monoclinic CdHg2S2Se (C2, #5) by PET-OMat-S+D3(BJ) (machine-learned potential) => V/N 24.0 Å^3/atom
orthorhombic Y3Au3Ag3Al2Ga (Imm2, #44) by DFT (PBEsol) => V/N 19.1 Å^3/atom
Mg2Cd2Zn2Se3S3 (P1) by r2SCAN meta-GGA => V/N 24.1 Å^3/atom
AuCdGaTe3 (Cm) by DFT (PBEsol) => V/N 31.1 Å^3/atom